compound	space group	theory	Poisson's ratio (Hill)	aggregate compressional wave velocity V_P [km s⁻¹]	aggregate shear-wave velocity V_S [km s⁻¹]	Debye temperature from elastic constants [K]
CuLi₃	Pm3̄m	r2SCAN	0.311	4.281	2.242	301.9